Simulation summary

Q: What does HSE12s give for the Fe-Pt-Ni compound Fe₅Pt₄Ni (P4/mmm) (uniaxially strained by +1.5% along [001])?
A: The DOS within ~0.2 eV of EF is 0.400 states/eV per atom, the spin polarization P close to the Fermi level is -46.50 % and the largest local magnetic moment (spin contribution) is 3.551 μB.